DFT results

rigid-ion Morse (force field) gives Ti2GeO6 (space group C222) a G$_{Hill}$ of 18.57 GPa, a Hill-averaged Young's modulus of 52.40 GPa, a frequency of the highest optical mode at Γ in the computed cell of 1006 cm⁻¹, a Poisson's ratio (Voigt–Reuss–Hill average) of 0.411, a longitudinal wave velocity of the polycrystalline aggregate of 6.814 km s⁻¹ and a polycrystalline shear wave velocity of 2.652 km s⁻¹. DFT (LDA) predicts that AlAs$_3$GaIn$_2$Sb (space group Pm) has a G$_{Hill}$ of 30.81 GPa, a Hill-averaged Young's modulus of 79.19 GPa, a frequency of the highest optical mode at Γ in the computed cell of 340.2 cm⁻¹, an alloy formation enthalpy from the Amm2 parent compounds In$_2$Ga$_2$As$_3$Sb and In$_2$Al$_2$As$_3$Sb of 0.331 meV per atom, a Poisson's ratio (Voigt–Reuss–Hill average) of 0.285 and an empirical-model Hv of 4.652 GPa. DFT-PBEsol gives MgO$_5$Zn$_4$ (space group Imm2) a G$_{Hill}$ of 40.26 GPa, a Hill-averaged Young's modulus of 110.2 GPa and a Poisson's ratio (Voigt–Reuss–Hill average) of 0.369. PET-OMAD-S (machine-learned potential) predicts that AlInN$_6$Sc$_4$ (space group Cm) has a G$_{Hill}$ of 134.1 GPa, a Hill-averaged Young's modulus of 329.6 GPa, a frequency of the highest optical mode at Γ in the computed cell of 668.8 cm⁻¹ and an alloy formation enthalpy from the C2/m parent compounds Sc$_5$InN$_6$ and Al$_5$InN$_6$ of 44.41 meV per atom. SevenNet-l3i5 (machine-learned potential) gives BaMoAs2O8 (space group C2/m) a G$_{Hill}$ of 26.12 GPa, a Hill-averaged Young's modulus of 66.75 GPa, a frequency of the highest optical mode at Γ in the computed cell of 875.2 cm⁻¹, a Poisson's ratio (Voigt–Reuss–Hill average) of 0.278, a longitudinal wave velocity of the polycrystalline aggregate of 4.400 km s⁻¹ and a polycrystalline shear wave velocity of 2.440 km s⁻¹. GFN1-xTB (tight binding) predicts that Mo$_4$S$_4$Se$_3$Te (space group Pm) (remark: doubtful: it relaxed to a cell whose proportions differ from the given one's by over 8%) has a G$_{Hill}$ of 20.17 GPa, a Hill-averaged Young's modulus of 53.87 GPa and a Poisson's ratio (Voigt–Reuss–Hill average) of 0.336. PET-OMat-S (machine-learned potential) gives SnCSi4 (space group Cm) a G$_{Hill}$ of 40.33 GPa, a Hill-averaged Young's modulus of 102.2 GPa, a frequency of the highest optical mode at Γ in the computed cell of 639.4 cm⁻¹, a Poisson's ratio (Voigt–Reuss–Hill average) of 0.268, an empirical-model Hv of 6.090 GPa and a longitudinal wave velocity of the polycrystalline aggregate of 6.112 km s⁻¹. DFT-PBE predicts that Ge$_3$Si$_7$ (space group Imm2) has a G$_{Hill}$ of 58.09 GPa and a Hill-averaged Young's modulus of 140.4 GPa.